First-principles data

At the r²SCAN level, Rb₂AmO₄ (I4/mmm, No. 139) shows an Am–O nearest-neighbor distance of 1.88 Å and a Rb–O nearest-neighbor distance of 2.95 Å.
According to r²SCAN, Ce2Co15Al2 (R-3m) has a Co–Co nearest-neighbor distance of 2.36 Å, a Co–Al nearest-neighbor distance of 2.52 Å and a Ce–Co nearest-neighbor distance of 2.85 Å.
At the r²SCAN level, BaCu4Al8 (I4/mmm) shows a Cu–Cu nearest-neighbor distance of 2.58 Å, a Cu–Al nearest-neighbor distance of 2.60 Å, an Al–Al nearest-neighbor distance of 2.67 Å and a Ba–Al nearest-neighbor distance of 3.16 Å.
At the r²SCAN level, YSc₆Zr₃ (P2₁/m, No. 11) shows a Sc–Zr nearest-neighbor distance of 3.02 Å, a Sc–Sc nearest-neighbor distance of 3.13 Å, an Y–Sc nearest-neighbor distance of 3.14 Å and a Zr–Zr nearest-neighbor distance of 3.17 Å.
According to r2SCAN+rVV10, Rb2TlBaBr5 (Cmc21) has a Tl–Br nearest-neighbor distance of 3.09 Å, a Ba–Br nearest-neighbor distance of 3.13 Å and a Rb–Br nearest-neighbor distance of 3.37 Å.
According to r²SCAN, La₂₁Fe₈C₁₂Sb₇ (Fm3̄m, No. 225) has a Fe–C nearest-neighbor distance of 1.91 Å, a La–C nearest-neighbor distance of 2.57 Å, a La–Sb nearest-neighbor distance of 3.29 Å, a La–La nearest-neighbor distance of 3.64 Å and a Sb–Sb nearest-neighbor distance of 3.76 Å.
According to r²SCAN, Sr₂CaAg₃Sn₄ (P4̄m2, No. 115) has an Ag–Sn nearest-neighbor distance of 2.73 Å, a Ca–Sn nearest-neighbor distance of 3.07 Å and a Sr–Ag nearest-neighbor distance of 3.47 Å.
According to r²SCAN, Ca₁₂MgAg₅ (Immm, No. 71) has an Ag–Ag nearest-neighbor distance of 2.83 Å, a Ca–Ag nearest-neighbor distance of 3.04 Å and a Ca–Mg nearest-neighbor distance of 3.60 Å.
At the r2SCAN+rVV10 level, BiKrF₇ (P2₁/c, No. 14) shows a Kr–F nearest-neighbor distance of 1.81 Å and a Bi–F nearest-neighbor distance of 1.98 Å.
According to r²SCAN, MnCu₂Zn (Pmn2₁, No. 31) has a Cu–Zn nearest-neighbor distance of 2.58 Å, a Cu–Cu nearest-neighbor distance of 2.59 Å and a Mn–Cu nearest-neighbor distance of 2.59 Å.
At the r²SCAN level, TiTa2Nb5 (I4/mmm) shows a Ta–Nb nearest-neighbor distance of 2.84 Å, a Nb–Nb nearest-neighbor distance of 2.86 Å and a Ti–Nb nearest-neighbor distance of 2.86 Å.
At the r²SCAN level, Fe₂Co₅ (C2/m, No. 12) shows a Co–Co nearest-neighbor distance of 2.42 Å and a Fe–Co nearest-neighbor distance of 2.43 Å.
At the r²SCAN level, MgNiSi₂ (Cmcm, No. 63) shows a Ni–Si nearest-neighbor distance of 2.37 Å and a Mg–Ni nearest-neighbor distance of 2.50 Å.
According to r²SCAN, ZrTi₂NbN₄ (P2/m, No. 10) has a Ti–N nearest-neighbor distance of 2.13 Å, a Nb–N nearest-neighbor distance of 2.23 Å and a Zr–N nearest-neighbor distance of 2.24 Å.
According to r2SCAN+rVV10, C₁₇H₂₀F₂N₄O₃S (P1, No. 1) has a C–O nearest-neighbor distance of 1.43 Å and an O–S nearest-neighbor distance of 1.43 Å.
According to r2SCAN+rVV10, ScInCl₆ (C2, No. 5) has a Sc–Cl nearest-neighbor distance of 2.49 Å and an In–Cl nearest-neighbor distance of 2.53 Å.